Computed values

Crystal & Symmetry & Case & Functional & Remark & b(⁹¹Zr) (axial hf coupling, A∥ = a + 2b) [MHz] \\
\hline
HZO & Pc & Sr-N pair (Sr(Hf)–N(O)), polar orthorhombic phase, Hf and Zr in alternate (001) planes, charge +2, spin 1/2, on the O site with 2 Hf and 1 Zr at a mean 2.11 Å, about C1 symmetry, nucleus: Zr with 6 O at 1.99 to 2.48 Å and 1 N at 2.23 Å, 2.23 Å from the atom with the most spin & DD-PBE0 on HSE06 geometries & the isotropic part lacks core polarization & -6.05 \\
monoclinic ZrO2 & P21/c & Hf on Zr's site next to N on O's site, charge +2, spin 1/2, on the O site with 3 Zr at a mean 2.09 Å, about C1 symmetry, nucleus: Zr with 7 O at 2.07 to 2.31 Å, 3.15 Å from the atom with the most spin & r²SCAN on HSE06 geometries & the isotropic part lacks core polarization; in a test radical the isotropic part was over 25% off the all-electron value & -1.84 \\